Calculated properties

Compound  Symmetry  Functional  Remark  Formation enthalpy [eV/atom]  experiment
Ni5PTe2  I4/mmm  r2SCAN+rVV10  -  -0.26  -
beta-cristobalite aluminum orthophosphate  -  r2SCAN meta-GGA  -  -2.84  AlPO4 (phase not stated): formation enthalpy -1733.8 kJ/mol (single crystal, 298 K)
Ta2MoVC4  No. 25  optPBE-vdW  -  -0.20  -
strontium carbonate  No. 40  HSE06 hybrid DFT  -  -2.33  SrCO3 (amorphous): formation enthalpy -278.1 kcal/mol
NbAuAg  No. 67  HSE06 hybrid DFT  -  -0.10  -
Al7P2Bi3Sb2  R3m  DFT-LDA  -  -0.15  -
Y6Al2N  No. 225  GGA-PBEsol  -  -0.62  -
WVS2Se2  No. 156  mBEEF  doubtful: it includes the strain energy of another functional's geometry  -0.71  -
Ba2SrCaTe4  No. 65  HSE06 hybrid DFT  -  -1.93  -
In5AlAs6  No. 25  optB88-vdW  doubtful: it includes the strain energy of another functional's geometry  -0.29  -
MgZrRuRh  No. 216  rSCAN  -  -0.61  -
Sr3Si5  No. 189  r2SCAN meta-GGA  -  -0.45  -
SrAg2Se2  No. 139  SevenNet-0 (machine-learned potential)  -  -0.84  -
BaPbF2Br2  No. 99  revTPSS  doubtful: it includes the strain energy of another functional's geometry  -2.47  -
ScZn2  No. 65  HSE06 hybrid DFT  doubtful: it includes the strain energy of another functional's geometry  -0.37  -
gallium tantalate  No. 30  GGA-PBEsol  -  -2.48  -